Calculated properties

With LAK with a full core hole on r2SCAN geometries, we obtain for an O atom (neighbours Ga at 1.82 Å (which has 4 O), Ga at 1.86 Å (4 O), Zn at 2.03 Å (4 O)) in a-Ga-Zn-O (cation ratio Ga:Zn = 5:1) (defect-free, quenched sample 8, 1 eV broadening, energy scale calibrated to ZnO's measured peak) (remark: not checked against measurements; a learned potential made the glass) a X-ray absorption cross-section σ at O K-edge peak 1 of 4 of 1.01 Mb, a σ_abs at O K-edge peak 2 of 4 of 1.13 Mb, a σ_peak (O K-edge XAS, peak 3 of 4) of 0.71 Mb and an absolute height of the 4th of 4 oxygen K-edge XAS peaks of 0.38 Mb. Calculations on the V_Al–Si_Al center in aluminum nitride (charge +1, spin 3/2, about C1 symmetry, nucleus: Al with 4 N at 1.87 to 1.89 Å, 1.87 Å from the atom with the most spin) with HSE06 hybrid DFT (remark: the ground state is unsure; the isotropic part lacks core polarization) yield an isotropic hyperfine parameter a for ²⁷Al of -9.68 MHz and a b(²⁷Al) = (A_∥ − A_iso)/2 of 0.39 MHz. Calculations on the reaction Zr(CH2)(CH3)Cp2* → Zr(CH3)Cp2* + CH2* on Al-terminated D023-ZrAl3(110) with rev-vdW-DF2 (remark: this method puts whole depositions too far uphill) yield a reaction energy relative to isolated adsorbed species, without coadsorbate interactions of -0.25 eV. With transition-state theory on r2SCAN+rVV10, we obtain for the reaction GaCl(g) + H* → GaHCl* (insertion in a surface bond) at a surface N atom on H-covered (000-1) surface of InN (H on three top atoms in four, 1.30 nm² cell) (remark: not checked against measurements) a log10 of the number of barrier crossings per second per free site from the gas at 1 Torr, 700 °C of 2.5, a base-10 logarithm of the rate constant (s⁻¹) at 400 °C, with the adsorbed state as the initial state of -0.1, a base-10 logarithm of the rate constant (s⁻¹) at 550 °C, with the adsorbed state as the initial state of 2.2 and a base-10 logarithm of the rate constant (s⁻¹) at 700 °C, with the adsorbed state as the initial state of 3.9. Calculations on dissociation of Al(Me-amd)I2* into AlI2* and Me-amd* on Ni2Al3(10-11) with Al termination (Me-amd: N,N'-dimethylacetamidinate) with harmonic transition-state theory on optB88-vdW//rev-vdW-DF2 (remark: the same calculation in rev-vdW-DF2 missed its lab check on barriers; only an estimate, as no saddle converged) yield a log10 of the reverse rate constant in s⁻¹ at 300 °C, per site at unit coverages of 1.6 and a log10 of the reaction probability per incident gas molecule at 300 °C of 0.0. Calculations on an In vacancy in the interface region of Al2O3 on In-terminated InP(001) (0.2 Å into the InP from interface 1, the upper cation-terminated (001) face of InP against Al2O3, at a site bonded to 3 O + 2 P) with r2SCAN meta-GGA (remark: one site in one model; shallow levels aren't counted; the defect moves or rebonds away from this site; includes a wider rearrangement of the stack) yield an energetically favoured charge state with E_F at the top of the InP valence band of 1 e and a thermodynamically stable charge state at E_F = E_CBM in InP of -3 e. Calculations on a Ga atom (bonded to 4 O; to 5 O without the defect; 2.14 Å from the defect) at an O vacancy (charge +2; the missing O was bonded to 1 In and 2 Ga; nearest metals Ga at 2.1 Å, Ga at 2.2 Å, In at 2.3 Å, Ga at 3.2 Å and In at 3.5 Å) in a-In-Ga-O (cation ratio In:Ga = 2:1) with r2SCAN meta-GGA (remark: such values missed their lab check; a learned potential made the glass; the sign means little, as η is near 1) yield a ⁷¹Ga quadrupole coupling constant (C_Q) of -19.9 MHz and a η_Q of 1. With r2SCAN+rVV10, we obtain for the reaction Hf* + 4 Cl* + 3 iPrOH(g) → Hf vacancy + HfCl(OiPr)3(g) + 3 HCl(g) at a top Hf atom (originally bonded to 4 O and 3 Cl) on chlorinated monoclinic HfO2(-111), with 9.2 Cl per nm² (1.31 nm² cell) (remark: this method missed its lab check on which materials etch; includes the strain of a crowded layer; may include a rearrangement of the surface) a net reaction energy per atom removed of 2.04 eV. With TASK, we obtain for an Al vacancy near the SiO2/polar-Al0.25Ga0.75N interfaces (5.8 Å into the Al0.25Ga0.75N from interface 1, the metal face, (0001), of Al0.25Ga0.75N against SiO2, at a site bonded to 4 N) (remark: one site in one model; a metastable level in HSE06; the defect moves or rebonds away from this site; not converged with the cell's size; a broken-symmetry spin state; the same calculation in HSE06 missed its lab check) a +2/+1 trap level above the Al0.25Ga0.75N valence band edge of 0.37 eV. Calculations on Co_C in cubic diamond (carbon) (net spin 0 μB at charge +1 and 1 μB at charge 0) with HISS yield an offset ΔQ of the potential energy curve minima for charge states +1 and 0 of 0.98 amu^½ Å and a max. atomic displacement, +1/0 of 0.10 Å. With rev-vdW-DF2, we obtain for adsorbed CH3CH(CH3)O on Co(0001) (remark: this method missed its lab check) a formation energy referenced to gas-phase CH4, H2O and H2 of 1.09 eV. Calculations on the F_i–Sn_Ga center in gallium(III) nitride (charge 0, Cs symmetry, local vibrational mode: the 3rd highest of 6, mostly of atoms other than the defect's F) with r2SCAN meta-GGA (remark: may lie within the host's longitudinal optical band) yield a harmonic wavenumber shift Δν for ¹⁵N-for-¹⁴N substitution at one nitrogen atom 2.35 Å from the defect's fluorine of -19.9 cm⁻¹.